Computed values

crystal, symmetry, system, method, result
K2PtCl6-type rubidium hexachlorotellurate, -, -, r²SCAN+rVV10, theoretical Kane parameter Ep for the transition across the lowest direct bandgap 1.64 eV
RbCdAs, P63/mmc, -, r²SCAN+rVV10, theoretical Kane parameter Ep for the transition across the lowest direct bandgap 8.78 eV; theoretical absorption onset relative to the band gap 0.06 eV
niobium oxide dibromide, "P-1, #2", -, r²SCAN+D4, theoretical Kane parameter Ep for the transition across the lowest direct bandgap 0.07 eV
YTeCl, P4/nmm, "gap: HSE06, wavelength: 589, thickness: 500", DFT-r2SCAN, theoretical Kane parameter Ep for the transition across the lowest direct bandgap 0.00 eV
Ge6SiAs4, "Cm, #8", -, r²SCAN+rVV10, theoretical Kane parameter Ep for the transition across the lowest direct bandgap 0.64 eV
layered trirutile LiNbMoO6, -, -, DFT-r2SCAN, theoretical Kane parameter Ep for the transition across the lowest direct bandgap 0.00 eV
tungsten oxytetrabromide, "I4, #79", -, r²SCAN+rVV10, theoretical Kane parameter Ep for the transition across the lowest direct bandgap 1.57 eV; theoretical absorption onset relative to the band gap 0.00 eV
Ba3Ga2N4, "Pnna, #52", "gap: HSE06, wavelength: 589, thickness: 500", DFT-r2SCAN, theoretical Kane parameter Ep for the transition across the lowest direct bandgap 0.04 eV
magnesium indium telluride, "I-4, #82", -, r²SCAN+rVV10, theoretical Kane parameter Ep for the transition across the lowest direct bandgap 6.98 eV; theoretical absorption onset relative to the band gap 0.05 eV
alpha-lithium aluminate, -, "gap: HSE06, wavelength: 589, thickness: 500", DFT-r2SCAN, theoretical Kane parameter Ep for the transition across the lowest direct bandgap 9.58 eV
Ba2S3, "Ibam, #72", -, r²SCAN+rVV10, theoretical Kane parameter Ep for the transition across the lowest direct bandgap 0.00 eV
K2O2, Cmce, -, DFT-r2SCAN, theoretical Kane parameter Ep for the transition across the lowest direct bandgap 0.08 eV
Mg3InSb3, "C2221, #20", -, DFT-r2SCAN, theoretical Kane parameter Ep for the transition across the lowest direct bandgap 1.98 eV; theoretical absorption onset relative to the band gap 0.11 eV
bromine trifluoride, "Cmc21, #36", -, DFT-r2SCAN, theoretical Kane parameter Ep for the transition across the lowest direct bandgap 0.02 eV
CsAg3Te2, "C2/m, #12", -, r²SCAN+rVV10, theoretical Kane parameter Ep for the transition across the lowest direct bandgap 0.70 eV
RbSnAs, "P63mc, #186", -, r²SCAN+rVV10, theoretical Kane parameter Ep for the transition across the lowest direct bandgap 2.26 eV; theoretical absorption onset relative to the band gap 0.42 eV